Simulation summary

| crystal | space group | system | functional | remark | result | experiment |
|---|---|---|---|---|---|---|
| Ba2HfTaO6 | P4/mmm | +2% (110) biaxial strain, out-of-plane dimension fixed | BLYP | - | average DOS within approximately ±0.2 eV of the Fermi level 0.252 states/eV per atom | - |
| CaC2 | I4/mmm | - | mBJ | - | electron band mass 0.49 m₀ | - |
| In3PAsSb | Pm | +1% biaxial strain in the (001) plane | DFT-PBEsol | - | strain energy 1.934 meV per atom; mean in-plane normal stress in the tension-positive convention 1.057 GPa | - |
| C3H9ClSn | P21/m | at 1 GPa | rVV10 | doubtful | directional harmonic mean hole mass ⟨1/m_h*⟩⁻¹ 2.415 m₀ | - |
| normal spinel magnesium aluminum oxide | - | +0.75% uniaxial deformation along [111] | DSH | - | R at 589 nm 5.100 %; n(589 nm) 1.583; imaginary refractive index (589 nm) 0.000; n(193 nm) 1.674; imaginary refractive index (193 nm) 0.000 | unstrained MgAl2O4 (Fd-3m): refractive index = 1.72 (mean index) |
| Mo2SSeTe2 | P3m1 | - | r²SCAN0 | - | computed VBM–CBM gap 1.4 eV | - |
| FePd7 | Fm-3m | +0.75% biaxial strain parallel to (110) | DFT (LDA) | - | V/N 14 Å³ per atom | - |
| ScBi3Sb2Te9 | P3m1 | - | MACE-MPA-0+D3(BJ) (machine-learned potential) | - | V/N 32 Å³ per atom | - |